DFT results

Q: What does r²SCAN give for YRhCu₄ [Cmmm]?
A: The ρλ figure of merit along the worst transport axis is 27.8 ×10⁻¹⁶ Ω m².

Q: What does r²SCAN give for La2PtP2 [P63/mmc]?
A: The ρλ figure of merit along the worst transport axis is 83.4 ×10⁻¹⁶ Ω m².

Q: What does r²SCAN give for Sc3AlSi2 [Immm]?
A: The ρλ figure of merit along the worst transport axis is 38.8 ×10⁻¹⁶ Ω m².

Task: estimate the r²SCAN result for Sc4HfCu5 [P4/mmm].
Answer: ρλ figure of merit along the worst transport axis 13.6 ×10⁻¹⁶ Ω m² and transport spin polarization -10 %

Q: What does r²SCAN give for Sc3RuIn3Ge2 [P-62m]?
A: The ρλ figure of merit along the worst transport axis is 47.0 ×10⁻¹⁶ Ω m².

Q: What does r²SCAN give for CuRh₂Se₄ [C2/m]?
A: The ρλ figure of merit along the worst transport axis is 31.2 ×10⁻¹⁶ Ω m².

Task: estimate the r²SCAN result for Ca5LaGa6 [Cmmm].
Answer: ρλ figure of merit along the worst transport axis 20.0 ×10⁻¹⁶ Ω m²

Q: What does r²SCAN give for La2Cu3Al5 [Ibam]?
A: The ρλ figure of merit along the worst transport axis is 17.5 ×10⁻¹⁶ Ω m².

Task: estimate the r²SCAN result for NpFeC₂ [Amm2].
Answer: ρλ figure of merit along the worst transport axis 41.2 ×10⁻¹⁶ Ω m²

Q: What does r²SCAN give for TaNi₅Zn₂ [I4/mmm]?
A: The ρλ figure of merit along the worst transport axis is 29.7 ×10⁻¹⁶ Ω m².

Q: What does r²SCAN give for Ti6Al7 [R-3m]?
A: The ρλ figure of merit along the worst transport axis is 66.5 ×10⁻¹⁶ Ω m².

Q: What does r²SCAN give for Ba₂Ca₃Ag₄ [P2₁/c]?
A: The ρλ figure of merit along the worst transport axis is 41.4 ×10⁻¹⁶ Ω m².